- Mo(C₆H₆)₂ on bare alpha-MoO₃(010), coverage 0.77 per nm², reacted: split into MoC6H6 (on O) and C6H6 (unbound), 6 Mo-C bonds opened: r2SCAN+rVV10 (remark: not checked against measurements; electrons probably enter the slab's conduction band, so it's sensitive to the cell and method; other products may be lower) reactive chemisorption energy, gas-phase reference (negative = exothermic) -2.54 eV
- ZnEt2 adsorbed on bare Al(111), coverage 0.91 per nm², reacted: split into ZnC2H5 (on Al) and C2H5 (on Al), 1 Zn-C bond opened: r2SCAN+rVV10 (remark: this method missed its lab check; other products may be lower) reactive chemisorption energy, gas-phase reference (negative = exothermic) -1.14 eV
- CO₂ adsorbate on the (101) surface of α-cristobalite SiO₂ bearing 2.4 Me3SiO– and 2.4 OH groups per nm², coverage 0.61 per nm², reacted: C2H3O2 (with CH3 from the surface, on Si): ωB97M-V//r2SCAN+rVV10 (remark: not checked against measurements; one of several forms of this termination; other products may be lower) reactive chemisorption energy, gas-phase reference (negative = exothermic) -1.14 eV
- Si₂H₆ adsorbed on the clean Ru(0001) surface, coverage 0.99 per nm², reacted: split into Si2H2 (on Ru) and 4 × H (on Ru), 4 Si-H bonds opened: RPBE (remark: the same calculation in r2SCAN+rVV10 missed its lab check) reactive chemisorption energy, gas-phase reference (negative = exothermic) -4.35 eV
- adsorbed SiF₄ on clean AlN(101̄0), coverage 1.08 per nm², reacted: split into SiF3 (on Al and N) and F (on Al), 1 Si-F bond opened: rev-vdW-DF2//r2SCAN+rVV10 (remark: not checked against measurements; other products may be lower) reactive chemisorption energy, gas-phase reference (negative = exothermic) -3.37 eV
- SF₆ adsorbed on the clean Ta(110) surface, coverage 0.81 per nm², reacted: split into SF (on Ta) and 5 × F (on Ta), 5 S-F bonds opened: rev-vdW-DF2 (remark: the same calculation in r2SCAN+rVV10 missed its lab check; other products may be lower) reactive chemisorption energy, gas-phase reference (negative = exothermic) -15.52 eV
- CF₂ on the 2×1 Si(100) surface, each dimer half OH- and half H-terminated, with the OH ends all on one side of the row, coverage 0.85 per nm², reacted: CHF2 (with H from the surface, on O): ωB97M-V//r2SCAN+rVV10 (remark: not checked against measurements; other products may be lower) reactive chemisorption energy, gas-phase reference (negative = exothermic) -2.64 eV
- adsorption system of SF₄ on hydroxylated ZrO₂(1̄11) (monoclinic phase), 4.5 bridging OH nm^-2, coverage 0.75 per nm², reacted: split into SF3 (on O and Zr) and F (on Zr), 1 S-F bond opened: HSE06-D3//r2SCAN+rVV10 (remark: not checked against measurements; other products may be lower) reactive chemisorption energy, gas-phase reference (negative = exothermic) -1.41 eV
- CO/β-Si₃N₄(0001) with 6.0 NH₂ and 6.0 NH per nm², coverage 0.67 per nm², reacted: CH2NO (with NH2 from the surface, on Si): r2SCAN+rVV10 (remark: not checked against measurements; other products may be lower) reactive chemisorption energy, gas-phase reference (negative = exothermic) -0.26 eV
- AlEt3 adsorbed on bare Ti(0001), coverage 0.84 per nm², reacted: split into AlC6H9 (on Ti) and 6 × H (on Ti), 6 C-H bonds opened: r2SCAN+rVV10 (remark: this method missed its lab check; the slab's magnetism is unchecked; the slab's magnetism is probably much exaggerated; counts from the monomer, though the vapour can be largely dimers; other products may be lower) reactive chemisorption energy, gas-phase reference (negative = exothermic) -8.11 eV
- XeF₂ adsorption complex on hydroxylated m-HfO₂(1̄11) (2.3 terminal OH/nm², 2.3 bridging OH/nm², 2.3 H₂O/nm²), coverage 0.76 per nm², reacted: split into Xe (unbound) and 2 × F (on Hf), 2 Xe-F bonds opened: HSE06-D3//r2SCAN+rVV10 (remark: not checked against measurements; other products may be lower) reactive chemisorption energy, gas-phase reference (negative = exothermic) -2.74 eV
- adsorbed SF₆ on clean GaN(101̄0), coverage 1.01 per nm², reacted: split into SF3 (on N), F (on N) and 2 × F (on Ga), 3 S-F bonds opened: ωB97M-V//r2SCAN+rVV10 (remark: not checked against measurements; other products may be lower) reactive chemisorption energy, gas-phase reference (negative = exothermic) -2.65 eV
- H2S adsorbed on bare TiC(100), coverage 0.82 per nm², reacted: split into SH (on C and Ti) and H (on C), 1 S-H bond opened: rev-vdW-DF2 (remark: the same calculation in r2SCAN+rVV10 missed its lab check; other products may be lower) reactive chemisorption energy, gas-phase reference (negative = exothermic) -0.97 eV
- RuO₄ adsorbed on the clean Ir(111) surface, coverage 0.98 per nm², reacted: split into RuO3 (on Ir) and O (on Ir), 1 Ru-O bond opened: vdW-DF2 (remark: the same calculation in r2SCAN+rVV10 missed its lab check; other products may be lower) reactive chemisorption energy, gas-phase reference (negative = exothermic) -2.61 eV
- adsorbed BCl₃ on a bare β-Ga₂O₃ (010) surface, coverage 0.73 per nm², reacted: split into BCl2 (on Ga and O) and Cl (on Ga), 1 B-Cl bond opened: RPBE-D3//r2SCAN+rVV10 (remark: not checked against measurements; the surface is metastable, as it has a lower form; other products may be lower) reactive chemisorption energy, gas-phase reference (negative = exothermic) -3.43 eV
- SiH3(NMe2) adsorbed on bare RuAl(110), coverage 1.00 per nm², reacted: split into SiC2H7N (on Al and Ru) and 2 × H (on Ru), 2 Si-H bonds opened: r2SCAN+rVV10 (remark: this method missed its lab check; other products may be lower) reactive chemisorption energy, gas-phase reference (negative = exothermic) -4.00 eV
- PCl3 adsorbed on amorphous Al2O3 with 7.2 OH per nm², coverage 0.90 per nm², reacted: split into PCl2 (on O) and HCl (with H from the surface, unbound), 1 P-Cl bond opened: RPBE-D3//r2SCAN+rVV10 (remark: not checked against measurements; one small patch, and a learned potential made the glass; the surface is metastable, as it has a lower form; other products may be lower) reactive chemisorption energy, gas-phase reference (negative = exothermic) -1.34 eV
- ZnEt2 adsorbed on bare Ge(100), with buckled dimers (p(2×2)), coverage 0.78 per nm², reacted: split into ZnC2H5 (on Ge) and C2H5 (on Ge), 1 Zn-C bond opened: rev-vdW-DF2//r2SCAN+rVV10 (remark: the same calculation in r2SCAN+rVV10 missed its lab check; other products may be lower) reactive chemisorption energy, gas-phase reference (negative = exothermic) -1.98 eV
- HfCl4 adsorbed on bare bixbyite Y2O3(111), coverage 0.52 per nm², reacted: split into HfCl3 (on O and Y) and Cl (on Y), 1 Hf-Cl bond opened: ωB97M-V//r2SCAN+rVV10 (remark: not checked against measurements; other products may be lower) reactive chemisorption energy, gas-phase reference (negative = exothermic) -5.67 eV
- OH adsorbed on bare θ-TaN(0001), ending in Ta, coverage 1.12 per nm², reacted: split into O (on Ta) and H (on Ta), 1 O-H bond opened: RPBE (remark: the same calculation in r2SCAN+rVV10 missed its lab check; the surface is metastable, as it has a lower form; other products may be lower) reactive chemisorption energy, gas-phase reference (negative = exothermic) -6.62 eV
- HfI4 adsorbed on bare Cu2O(111), coverage 0.81 per nm², reacted: CuHfI4 (with Cu from the surface, on Cu and O): rev-vdW-DF2//r2SCAN+rVV10 (remark: not checked against measurements; the surface is metastable, as it has a lower form; other products may be lower) reactive chemisorption energy, gas-phase reference (negative = exothermic) -4.82 eV
- SiH3(NMe2) adsorbed on hydroxylated wurtzite ZnO(10-10), with 3.0 terminal OH, 3.0 bridging OH and 3.0 H2O per nm², coverage 0.75 per nm², reacted: SiC2H10N (with H from the surface, on O): rev-vdW-DF2//r2SCAN+rVV10 (remark: not checked against measurements; other products may be lower) reactive chemisorption energy, gas-phase reference (negative = exothermic) -0.65 eV
- In(CH3)3 adsorbed on the clean InP(110) surface, coverage 0.68 per nm², reacted: split into InC2H6 (on In and P) and CH3 (on P), 1 In-C bond opened: ωB97M-V//r2SCAN+rVV10 (remark: the same calculation in r2SCAN+rVV10 missed its lab check; other products may be lower) reactive chemisorption energy, gas-phase reference (negative = exothermic) -1.84 eV
- Hf(NMe2)4 adsorbed on hydroxylated anatase TiO2(001), with 4.7 terminal OH per nm², coverage 0.78 per nm², reacted: HfC8H25N4 (with H from the surface, on O and Ti): r2SCAN+rVV10 (remark: not checked against measurements; the real surface's reconstruction is left out; other products may be lower) reactive chemisorption energy, gas-phase reference (negative = exothermic) -2.61 eV